At the HSE06 level, oxygen vacancy with incorporated nitrogen near the interface between amorphous SiO2 and the amorphous InGaZnO4 beneath it (1.2 Å into the amorphous InGaZnO4 from interface 2) (remark: one site in one model; includes a wider rearrangement of the stack; a lower structure may be missing; an unsure charge correction; not checked against measurements) shows an energy released on binding a free N atom, with the Fermi level at the valence-band maximum of amorphous InGaZnO4 of 8.29 eV and a nitrogen binding energy (positive when bound, relative to the free atom) for a midgap Fermi level in amorphous InGaZnO4 of 4.36 eV. At the HSE06 level, a V_O–N pair near the monoclinic HfO2(001)/amorphous SiO2 heterointerface (0.5 Å into the monoclinic HfO2 from interface 2) (remark: one site in one model; includes a wider rearrangement of the stack; not checked against measurements) shows a N binding energy at fixed charge state q = +2 (free-atom reference, positive = bound) of 1.30 eV, a N binding energy at fixed charge state q = +1 (free-atom reference, positive = bound) of 3.55 eV, a binding energy (positive if bound) relative to a free N atom (Fermi level at the VBM of monoclinic HfO2) of 1.30 eV and a binding energy (positive if bound) relative to a free N atom (Fermi level at mid-gap of monoclinic HfO2) of 5.69 eV. According to HISS, a near-interface V_O plus N for Al2O3 on Ga-terminated GaAs(001) (0.1 Å into the amorphous Al2O3 from interface 1, the upper cation-terminated (001) face of GaAs against Al2O3) (remark: one site in one model; not checked against measurements) has a N binding energy at fixed charge state q = -1 (free-atom reference, positive = bound) of 7.28 eV. At the HSE06 level, oxygen vacancy with incorporated nitrogen near the interface between amorphous Al2O3 and the amorphous InGaZnO4 beneath it (1.2 Å into the amorphous Al2O3 from interface 1) (remark: one site in one model; includes a wider rearrangement of the stack; a lower state of another sort isn't counted; a lower structure may be missing; the passivant doesn't stay bonded at the defect; an unsure charge correction; not checked against measurements) shows an energy released on binding a free N atom, with the Fermi level at the valence-band maximum of amorphous InGaZnO4 of 5.43 eV. According to r2SCAN, a normal Si-Si bond with added nitrogen near the Si(001)/SiO2 interface in model 3 (1.6 Å into the Si from interface 1) (remark: one site in one model; the defect moves or rebonds away from this site; not checked against measurements) has a N binding energy at fixed charge state q = +1 (free-atom reference, positive = bound) of 7.86 eV, a N binding energy with respect to the isolated atom, Fermi energy at the valence-band edge of Si (positive if binding is favourable) of 6.64 eV and an energy gained on binding a free nitrogen atom when the Fermi level lies at silicon mid-gap of 6.26 eV. According to HISS, oxygen vacancy with incorporated nitrogen near the interface between amorphous Hf0.5Zr0.5O2 and the amorphous SiO2 beneath it (1.2 Å into the amorphous Hf0.5Zr0.5O2 from interface 1) (remark: one site in one model; the defect moves or rebonds away from this site; includes a wider rearrangement of the stack; not checked against measurements) has a N binding energy at fixed charge state q = +1 (free-atom reference, positive = bound) of 3.82 eV. According to HISS, oxygen vacancy with incorporated nitrogen near the interface between amorphous HfO2 and the amorphous In3GaZn2O8 beneath it (2.9 Å into the amorphous In3GaZn2O8 from interface 1) (remark: one site in one model; includes a wider rearrangement of the stack; a lower structure may be missing; the passivant doesn't stay bonded at the defect; its depth differs with its charge; not checked against measurements) has an energy released on binding a free N atom, with the Fermi level at the valence-band maximum of amorphous In3GaZn2O8 of 6.34 eV. At the HSE06 level, an O vacancy with added N near the interface of SiO2 on the polar faces of 4H-SiC (0.7 Å into the amorphous SiO2 from interface 2, the C face, (000-1), of 4H-SiC against SiO2) (remark: one site in one model; not checked against measurements) shows a N binding energy at fixed charge state q = +1 (free-atom reference, positive = bound) of 5.74 eV, a N binding energy at fixed charge state q = 0 (free-atom reference, positive = bound) of 4.42 eV, a N binding energy at fixed charge state q = -1 (free-atom reference, positive = bound) of 6.33 eV, a binding energy relative to an isolated N atom (positive if bound) with the Fermi level at the 4H-SiC valence band maximum of 5.08 eV, a N binding energy relative to the gas-phase atom (positive when bound, EF midway between the VBM and CBM of 4H-SiC) of 4.42 eV and an Eb vs. free N atom (EF = Ec of 4H-SiC, > 0 if bound) of 5.49 eV.